Compound  Symmetry  Method  Phonon free energy F_ph(50 K) [meV atom⁻¹]  Phonon free energy F_ph(100 K) [meV atom⁻¹]  Phonon free energy F_ph(200 K) [meV atom⁻¹]  Phonon free energy F_ph(298 K) [meV atom⁻¹]  Phonon free energy F_ph(600 K) [meV atom⁻¹]  Phonon free energy F_ph(1000 K) [meV atom⁻¹]
orthorhombic AgCrHfS4  Imma  DFT-r2SCAN  38  34  17  -10  -134  -357
Al2GeO4(OH)2  C2/c  DFT-r2SCAN  128  127  123  114  57  -68
kuksite (Pb3Zn3(TeO6)(PO4)2)  -  DFT-r2SCAN  70  67  54  33  -65  -249
tetragonal MnPt2  I41/amd  DFT-r2SCAN  26  22  0.0  -32  -176  -426